Cu4Ag4Pt5Ru in P1, no. 1 was studied in DFT-r2SCAN, where its density of states within about 0.4 eV of the Fermi energy equals 0.601 states/eV per atom and its Pt3Ag2Cu2–Ru3Ag2Cu2 mixing energy (C2/m endmembers as reference) equals 9.643 meV/atom.
Au5Al2 in P-1 was studied in rMS-RPBEl, where its density of states within about 0.4 eV of the Fermi energy equals 0.279 states/eV per atom.
Within DFT-PBEsol, Pd2Fr4SbAs in Amm2, no. 38 is found to have a density of states within about 0.4 eV of the Fermi energy of 0.629 states/eV per atom and a Fr2PdAs–Fr2PdSb mixing energy (Amm2 endmembers as reference) of 15.07 meV/atom.
A Mn substitutional on Cr (Mn_Cr) in CrMoNb6 in I4/mmm, no. 139 (substituted fraction x = 1/4) was studied in r2SCAN+rVV10, where its density of states within about 0.4 eV of the Fermi energy equals 1.048 states/eV per atom.
Within MS0, AlInAg6 in R-3, no. 148 is found to have a density of states within about 0.4 eV of the Fermi energy of 0.261 states/eV per atom.
Within DFT-PBEsol, In2Pd3La in P63/mmc, no. 194 is found to have a density of states within about 0.4 eV of the Fermi energy of 0.527 states/eV per atom, a shear modulus (VRH average) of 32.00 GPa, a Hill Young's modulus EH of 87.34 GPa, a single-crystal elastic constant C11 of 166.6 GPa, a single-crystal elastic constant C12 of 103.6 GPa and a single-crystal elastic constant C13 of 78.68 GPa.
A neutral native Al interstitial (Al_i) in Al3ZrSc12 in P4/mmm, no. 123 (simulation box of 32 atoms) was studied in rMS-RPBEl, where its density of states within about 0.4 eV of the Fermi energy equals 1.166 states/eV per atom.
An As substitutional on Bi (As_Bi) in Bi2Pb2KCs in Cm, no. 8 (substituted fraction x = 1/12) was studied in vdW-DF-cx, where its density of states within about 0.4 eV of the Fermi energy equals 0.152 states/eV per atom.